1. ordered Hf0.5Ti0.5Te2 (P-3m1), Bi-for-Hf substitution, 1 in 4: PBE+D3(BJ) substitutional energy 3.13 eV
2. Pd4NiCo2Fe (Pm): DFT (PBEsol) N(E) within ~0.4 eV of E_F 1.055 states/eV per atom, spin polarization ratio near the Fermi energy -61.68 %, maximum site-projected spin moment 2.923 Bohr magnetons, excess enthalpy over a mechanical mixture of Pm FeCo2Ni5 and Pm FeCo2Pd5 36.65 meV per atom
3. (110) B2 AuMg surface, 4.6 Å film: DFT (PBEsol) surface energy 0.97 J m-2
4. (100) Rb2SiBrI5 surface (I4mm), 3.9 Å film: r2SCAN meta-GGA average distance from each atom to its closest neighbor 2.849 Å, vertical distance between the film's topmost and bottommost nuclei 3.858 Å, shortest interatomic contact 2.404 Å
5. SiO2, (0001)-cut slab, about 7 Å thick, with Se for the outermost O: PBEsol+D3(BJ) E_vac − E_CBM 4.17 eV
6. PtAg (P4/mmm): DFT (PBEsol) volume per atom 15.7 Å³/atom
7. Janus SnSSe (P3m1), freestanding sheet, 3 layers: PBE+D3(BJ) cleavage energy 0.36 J m-2
8. (100) Al2BP3 surface (I-4m2), 5.4 Å film: PBE+D3 WF 5.39 eV
9. TaW2N3 (P-6m2): DFT (PBE) N(E) within ~0.4 eV of E_F 0.456 states/eV per atom
10. ordered Cd0.5Hg0.5Te (P3m1): DFT-LDA volume per atom 33.4 Å³/atom
11. InBP2 (R3m), neutral In vacancy, 28-atom cell: r2SCAN+D3(BJ) N(E) within ~0.4 eV of E_F 0.154 states/eV per atom
12. Ga3AlSb4 (Pmm2), neutral Al vacancy, 32-atom cell, from the pure elements: DFT (PBE) (remark: doubtful: it includes the strain energy of another functional's geometry) E_form 1.56 eV